{"compound": "bare Cu(111)", "system": "surface Cu atom (bonded to 9 Cu, and to S of the adsorbate; 0.1 Å above the adsorbate-free surface's top heavy atom) beside intact adsorbed EtSH, coverage 1.14 per nm²", "method": "r²SCAN on r²SCAN+rVV10 geometries", "ground-state QTAIM charge of Cu [e]": 0.09, "Bader atomic charge q(Cu) in the core-hole final state, hole charge counted [e]": 0.59}